DFT results

- V_O near the amorphous-Al2O3/ZnO(11-20) interface, distance from interface 1 into ZnO = 3.8 Å, 4 bonds to Zn: TASK (remark: one site in one model; shallow levels aren't counted) stable charge state at the VBM of ZnO 2 e, most stable defect charge when the Fermi energy is at the bottom of the ZnO conduction band 0.00 e